Simulation summary

DFT (r2SCAN) predicts that defect chalcopyrite cobalt thiogallate has a G of 31 GPa and a Young's modulus of 78 GPa.

DFT (r2SCAN) predicts that Rh5Ga3O12 (space group P1) has a G of 115 GPa and a Young's modulus of 299 GPa.

the Boltzmann equation for a metal (on r²SCAN's electron-phonon coupling, with PBEsol's spin-orbit correction) predicts that WB2 (space group R-3m) (spin-orbit: if heavy) has a resistivity due to phonon scattering at room temperature, calculated with the r2SCAN functional and any correction for spin-orbit interaction of 8.94 uOhm cm, a r2SCAN electron-phonon resistivity at room temperature in the lowest-resistivity direction, including any SOC correction of 5.12 uOhm cm, a ρ_max/ρ_min over directions (r2SCAN, SOC-corrected where applicable) of 2.78, an electronic mean free path ℓ at room temperature from r²SCAN, with any spin–orbit coupling correction included of 34.6 nm, a Drude scattering time τ at room temperature of 42.7 fs and a r2SCAN resistivity of a square wire of width 8 nm at room temperature, including any spin-orbit correction of 21.9 uOhm cm.

DFT (r2SCAN) predicts that Y3GeS2 (space group Immm) has a width of the spectral range with hyperbolic behavior of 0.00 eV, a C* (CIE L*C*h) of 1, a L* of 62, a red–green coordinate a* of 0.00, a b* of 1 and a lowest plasma energy Ep over electric-field directions of 3.94 eV.

DFT (r2SCAN) predicts that Zn2BaN2 (space group I4_1/amd) has a ΔHf of -0.37 eV per atom.

DFT (r2SCAN) predicts that aluminum nitride (space group R-3c) has a bulk modulus K of 93 GPa. Measurements on AlN (hexagonal, P63mc) find a bulk modulus of 207.9 GPa.

DFT (r2SCAN) predicts that the Zn2AuRb(01-18) surface (space group R3m) has a γ_surf of 0.53 J/m².

DFT (r2SCAN) gives the scandium arsenide(10-11) surface (space group P6_3/mmc) a WF of 3.19 eV.

Boltzmann equation in PET-MAD, on a structure that the potential relaxed and DFT didn't gives Cs6GaSb5 (space group Pmmn) (temperature: 300) an average phonon thermal conductivity at room temperature from Boltzmann transport with an ML potential of 0.38 W m-1 K-1, a lattice contribution to the thermal conductivity at room temperature, maximum over all directions (Boltzmann transport, machine-learnt potential) of 0.69 W m-1 K-1, a lattice thermal conductivity along the least conductive direction at room temperature (BTE, machine-learned potential) of 0.22 W m-1 K-1, a MLIP-based Boltzmann-transport lattice thermal conductivity anisotropy (highest/lowest direction) at room temperature of 3.12, a directionally averaged lattice thermal conductivity κL of the isotopically pure crystal at room temperature from the phonon BTE with an ML potential of 0.38 W m-1 K-1 and an avg. phonon linewidth/frequency (300 K, BTE, ML potential) of 3.55 %.

DFT (r2SCAN) gives Be11Zn2S12 (space group I-4m2) a net magnetic moment μ of 0.00 μB per atom.

r²SCAN+D4 gives tellurium dioxide (space group Pca2_1) a ΔHf of -1.03 eV per atom. As measured, TeO2 (P41212) has a formation enthalpy of -77.69 kcal/mol, or -1.123 eV/atom (298 K).

DFT (r2SCAN) gives the (112) surface of Al2CS (space group I-42d) a γ_surf of 1.57 J/m².

DFT (r2SCAN) gives Ta2Bi4O11 (space group P-1) a max. principal κL (300 K, BTE, r2SCAN) of 1.93 W m-1 K-1.

r²SCAN+rVV10 predicts that the (102) surface of BeAl2Se4 (space group I-4) has a γ_surf of 0.77 J/m².

PBE0 gives magnesium chloride (space group Fd-3m) a theoretical band gap of 7.67 eV. When MgCl2 (R-3m) is measured, the band gap is 9.2 eV.

DFT-PBEsol gives Ti2NbGeC (space group Cmcm) a crystallographic density Dx of 6.57 g cm⁻³, a formation energy with respect to competing phases of -13 meV/atom and a Fermi-level density of states of 0.44 per eV per atom.